crystal	symmetry	case	method	remark	result
theta-Al2O3	C2/m	pair made of the O vacancy and a Ga-on-Al substitution (VO–GaAl), charge -1, spin 1/2, on the Al site with 4 O at a mean 1.77 Å and the O site with 3 Al at a mean 1.79 Å, about C1 symmetry, nucleus: Al with 5 O at 1.89 to 2.05 Å, with the most spin	HSE06	-	∫(ρ↑ − ρ↓) dV over the atom's Voronoi cell 0.280 electrons; l = 0 projected spin population in the atom's PAW sphere 0.069 electrons; site-projected net spin of p character (PAW sphere) 0.053 electrons; d-orbital spin population in the atom's PAW sphere 0.010 electrons
c-Si	-	pair made of a Pt substitutional and an In substitutional (PtSi–InSi), charge 0, spin 1/2, about Cs symmetry, nucleus: Si with 4 Si at 2.35 to 2.36 Å, 3.76 Å from the atom with the most spin, mean of 2 alike	HSE06	-	∫(ρ↑ − ρ↓) dV over the atom's Voronoi cell 0.027 electrons; l = 0 projected spin population in the atom's PAW sphere 0.002 electrons; site-projected net spin of p character (PAW sphere) 0.011 electrons; d-orbital spin population in the atom's PAW sphere 0.001 electrons
A-La2O3	-	vanadium-on-La substitution, charge +1, spin 1/2, about Cs symmetry, nucleus: La with 7 O at 2.36 to 2.64 Å, 4.0 Å from the atom with the most spin, mean of 2 alike	PBEsol on HSE06 geometries	-	∫(ρ↑ − ρ↓) dV over the atom's Voronoi cell 0.001 electrons
zinc-blende GaP	F-43m	O on P's site next to Si on Ga's site, charge +1, spin 1/2, about Cs symmetry, nucleus: Ga with 3 P at 2.33 to 2.36 Å, with the most spin, mean of 2 alike	PBEsol on HSE06 geometries	this charge is never the stable one	∫(ρ↑ − ρ↓) dV over the atom's Voronoi cell 0.210 electrons
monoclinic HfO2	P2_1/c	pair made of an Y-on-Hf substitution and a F-on-O substitution (YHf–FO), charge +1, spin 1/2, on the O site with 3 Hf at a mean 2.08 Å, about C1 symmetry, nucleus: O with 3 Hf at 2.04 to 2.16 Å, 2.83 Å from the atom with the most spin	r2SCAN on HSE06 geometries	-	∫(ρ↑ − ρ↓) dV over the atom's Voronoi cell 0.053 electrons
4H-SiC	P6_3mc	pair made of a B-on-Si substitution and an Al-on-Si substitution (BSi–AlSi), 4H polytype, charge -1, spin 1/2, on the hexagonal site of Si and the quasi-cubic site of Si, about Cs symmetry, nucleus: Si with 4 C at 1.86 to 1.89 Å, 1.86 Å from the atom with the most spin	DD-PBE0 on HSE06 geometries	-	∫(ρ↑ − ρ↓) dV over the atom's Voronoi cell 0.008 electrons
bixbyite In2O3	-	pair made of a Zn-on-In substitution and an Al-on-In substitution (ZnIn–AlIn), charge 0, spin 1/2, on the In site with 6 O at a mean 2.18 Å and the In site with 6 O at a mean 2.19 Å, about C1 symmetry, nucleus: In with 6 O at 2.13 to 2.27 Å, 4.89 Å from the atom with the most spin	r2SCAN on HSE06 geometries	a lower, rearranged state exists	∫(ρ↑ − ρ↓) dV over the atom's Voronoi cell 0.000 electrons
C	Fd-3m	As on C's site next to N on C's site, charge +1, spin 1/2, about Cs symmetry, nucleus: C with 4 C at 1.53 to 1.55 Å, 2.33 Å from the atom with the most spin, mean of 2 alike	r2SCAN on HSE06 geometries	-	∫(ρ↑ − ρ↓) dV over the atom's Voronoi cell 0.035 electrons
h-BN	P63/mmc	Mg on B's site next to N on B's site, at the measured lattice, charge 0, spin 1/2, about C1 symmetry, nucleus: N with 1 N at 1.31 Å, 1 B at 1.44 Å and 1 Mg at 1.94 Å, 1.31 Å from the atom with the most spin	r2SCAN on HSE06 geometries	-	∫(ρ↑ − ρ↓) dV over the atom's Voronoi cell 0.195 electrons
diamond-cubic Ge	-	pair made of a P substitutional and a Bi substitutional (PGe–BiGe), at the measured lattice, charge +1, spin 1/2, about Cs symmetry, nucleus: Bi with 3 Ge at 2.70 Å and 1 P at 2.76 Å, part of the defect, 2.76 Å from the atom with the most spin	DD-PBE0 on HSE06 geometries	this charge is never the stable one	∫(ρ↑ − ρ↓) dV over the atom's Voronoi cell 0.108 electrons
monoclinic ZrO2	P2_1/c	pair made of a Ti-on-Zr substitution and a N-on-O substitution (TiZr–NO), charge +2, spin 1/2, on the O site with 3 Zr at a mean 2.09 Å, about C1 symmetry, nucleus: Ti with 6 O at 1.92 to 2.28 Å and 1 N at 2.02 Å, part of the defect, 2.02 Å from the atom with the most spin	DD-PBE0 on HSE06 geometries	-	∫(ρ↑ − ρ↓) dV over the atom's Voronoi cell -0.034 electrons
HfZrO4	Pc	Pt-on-Hf substitution (PtHf), polar orthorhombic phase, Hf and Zr in alternate (001) planes, charge +1, spin 1/2, about C1 symmetry, nucleus: Hf with 7 O at 2.01 to 2.43 Å, 2.43 Å from the atom with the most spin	PBEsol on HSE06 geometries	-	∫(ρ↑ − ρ↓) dV over the atom's Voronoi cell -0.003 electrons
zinc blende SiGe	F-43m	Pd-on-Si substitution (PdSi), an ordered alloy, charge +1, spin 1/2, about C3v symmetry, nucleus: Si with 4 Ge at 2.40 Å, 5.99 Å from the atom with the most spin, mean of 3 alike	DD-PBE0 on HSE06 geometries	sensitive to the k-mesh	∫(ρ↑ − ρ↓) dV over the atom's Voronoi cell 0.015 electrons
zinc blende InP	F-43m	Ge-on-P substitution (GeP), charge 0, spin 1/2, about C1 symmetry, nucleus: P with 4 In at 2.55 to 2.57 Å, 4.25 Å from the atom with the most spin	HSE06	sensitive to the k-mesh	∫(ρ↑ − ρ↓) dV over the atom's Voronoi cell 0.045 electrons; l = 0 projected spin population in the atom's PAW sphere 0.001 electrons; site-projected net spin of p character (PAW sphere) 0.026 electrons; d-orbital spin population in the atom's PAW sphere 0.001 electrons
low quartz (SiO2)	-	pair made of a Ga-on-Si substitution and a Ga-on-Si substitution (GaSi–GaSi), charge -1, spin 1/2, about C1 symmetry, nucleus: Si with 4 O at 1.58 to 1.63 Å, 3.62 Å from the atom with the most spin	DD-PBE0 on HSE06 geometries	-	∫(ρ↑ − ρ↓) dV over the atom's Voronoi cell 0.000 electrons
Si2N2O	Cmc21	Ni on Si's site, charge +1, spin 5/2, about C1 symmetry, nucleus: Si with 1 O at 1.61 Å and 3 N at 1.71 to 1.75 Å, 3.04 Å from the atom with the most spin, mean of 2 alike	PBEsol on HSE06 geometries	-	∫(ρ↑ − ρ↓) dV over the atom's Voronoi cell 0.012 electrons
wurtzite GaN	P6_3mc	pair made of a Mn-on-Ga substitution and an As-on-N substitution (MnGa–AsN), charge +1, spin 3/2, about Cs symmetry, nucleus: Mn with 3 N at 1.89 to 1.90 Å and 1 As at 2.28 Å, part of the defect and with the most spin	DD-PBE0 on HSE06 geometries	-	∫(ρ↑ − ρ↓) dV over the atom's Voronoi cell 3.103 electrons
hafnon (HfSiO4)	-	pair made of a Ti-on-Hf substitution and a P-on-Si substitution (TiHf–PSi), charge -2, spin 1/2, about C1 symmetry, nucleus: Si with 4 O at 1.62 to 1.63 Å, 3.46 Å from the atom with the most spin	HSE06	-	∫(ρ↑ − ρ↓) dV over the atom's Voronoi cell 0.001 electrons; l = 0 projected spin population in the atom's PAW sphere 0.001 electrons; site-projected net spin of p character (PAW sphere) 0.001 electrons